Computed values

HSE06+BSE predicts that bismuth niobate (BiNbO₄) (C2/c, monoclinic) (+1.5% (010) biaxial strain) has a refractive index at 589 nm including excitonic effects of 2.620.

MS-PBEl predicts that Ti₂Cr₂N₃ (I4/mmm, tetragonal) has an electronic density of states near the Fermi level (within about 0.2 eV) of 0.586 states/eV per atom.

DFT-LDA gives RuCuAl4 (P4/mmm) a mean atomic volume of 15.8 Å³ per atom.

hybrid DFT (HSE06) predicts that cubic Laves phase TiCr₂ has a calculated E_gap of 0.00 eV.

DFT (PBEsol) predicts that KInAs (C2/m, monoclinic) (same cell size and shape as RbInAs) has a mean NN distance of 2.944 Å and a mean bond length between the K site and its 3 nearest neighbours of 3.353 Å.

TASK gives Nb₅Se₄ (I4/m, tetragonal) an electronic density of states near the Fermi level (within about 0.2 eV) of 0.489 states/eV per atom.

SevenNet-l3i5 (machine-learned potential) gives Ti₂GeN (P6₃/mmc, hexagonal) a Voigt–Reuss–Hill shear modulus of 72.49 GPa, a VRH-averaged elastic modulus E of 189.1 GPa, a C11 of 259.6 GPa, a C12 of 99.37 GPa, a C13 of 115.5 GPa and a C33 of 273.3 GPa.

DFT (PBEsol) gives ScGa₃Al₃N₇ (Cm, monoclinic) a mean atomic volume of 11.4 Å³ per atom.

rev-vdW-DF2 gives Sr₂MgI₆ (C2/m, monoclinic) (remark: without LO-TO splitting) a highest phonon wavenumber at q = 0 (without LO–TO splitting) of 211 1/cm.

hybrid DFT (HSE06) predicts that ordered Ca₀.₅Sr₀.₅O₂ (C2/m, monoclinic) (P = 12 GPa) has a mean atomic volume of 11.8 Å³ per atom.

DFT (PBEsol) predicts that CoAl₆Ge₂ (P6̄, hexagonal) (-4.5% [112̄0] uniaxial strain, lateral dimensions fixed) has a calculated E_gap of 0.00 eV.

DFT-LDA gives Hf₂Co₆B (Fm3̄m, cubic) (remark: doubtful: it includes the strain energy of another functional's geometry) an E_form of -0.50 eV per atom.